Formula  Space group  Case  Functional  Remark  Result
Ta3TiC2Sn2  P3m1  -  r2SCAN+SOC  -  density of states within about 0.4 eV of the Fermi energy 0.463 states/eV per atom
GaB4P4Sb  Imm2  V(B)[0] defect (site 3 of 4), supercell of 50 atoms  PBEsol  -  density of states within about 0.4 eV of the Fermi energy 0.136 states/eV per atom
NiCo2O4  I41/amd  neutral Ni vacancy, 28-atom cell  PBEsol  -  density of states within about 0.4 eV of the Fermi energy 0.672 states/eV per atom; spin polarisation near the Fermi level -50.51 %; total magnetization of the cell 7.998 μB; maximum local spin moment 1.365 μB
CaPdIn  P31m  H(i)[0] defect, supercell of 27 atoms  r2SCAN+SOC  -  density of states within about 0.4 eV of the Fermi energy 0.482 states/eV per atom
FeCoNi6  Fm-3m  -  r2SCAN+rVV10  -  density of states within about 0.4 eV of the Fermi energy 0.816 states/eV per atom; spin polarisation near the Fermi level -67.67 %; maximum local spin moment 3.202 μB
Ba2AgB2O6  C2/m  -  r2SCAN  -  density of states within about 0.4 eV of the Fermi energy 0.116 states/eV per atom
FePd5Au2  I4/mmm  Os(Fe) defect, 1/4 substitution  r2SCAN  -  density of states within about 0.4 eV of the Fermi energy 0.870 states/eV per atom; spin polarisation near the Fermi level -5.19 %; total magnetization of the cell 1.77 μB; maximum local spin moment 3.643 μB
Sr2Au  Pnnm  V(Au)[0] defect, supercell of 24 atoms  HSE12s  -  density of states within about 0.4 eV of the Fermi energy 0.640 states/eV per atom
Sc5Co2Te  Fmmm  Ta substituting for Sc (4-fold site), 1 in 20  r2SCAN+SOC  -  density of states within about 0.4 eV of the Fermi energy 0.821 states/eV per atom
Mn5Si3-type Y5Si3  -  Pb(Si) defect, 1/12 substitution  LDA  -  density of states within about 0.4 eV of the Fermi energy 0.676 states/eV per atom
La6CoTe2  P31m  Y(La) defect (13-fold site), 1/18 substitution  r2SCAN  -  density of states within about 0.4 eV of the Fermi energy 1.030 states/eV per atom
Hf4CoAg  P4/mmm  -  optPBE-vdW  -  density of states within about 0.4 eV of the Fermi energy 0.704 states/eV per atom; spin polarisation near the Fermi level -6.26 %; maximum local spin moment 0.618 μB
Sr4RuMnO8  Cmmm  S substituting for O (next to 1 Mn), 1 in 16  HSE06  not the ground state  density of states within about 0.4 eV of the Fermi energy 0.062 states/eV per atom; total magnetization of the cell 13.36 μB; maximum local spin moment 3.304 μB
Nb5VCr2  C2  -  r2SCAN  -  density of states within about 0.4 eV of the Fermi energy 1.026 states/eV per atom; modulus of rigidity (Hill average) 42.80 GPa; polycrystalline Young's modulus (Hill) 119.4 GPa; highest Gamma-point phonon wavenumber of the calculated cell 264.6 1/cm; mixing enthalpy with respect to Immm V3Cr and Immm Nb3Cr 22.32 meV per atom; ν_VRH 0.395
Ta2MoAlN2  P21/m  Zr(Ta) defect (site 1 of 2), 1/8 substitution  r2SCAN+SOC  -  density of states within about 0.4 eV of the Fermi energy 0.336 states/eV per atom
T′-La2CuO4  -  -  SG4  -  density of states within about 0.4 eV of the Fermi energy 0.303 states/eV per atom